| formula | space group | method | formation energy [eV/atom] |
|---|---|---|---|
| monoclinic CaMg3PAsI2 | Pm | PBEsol | -1.01 |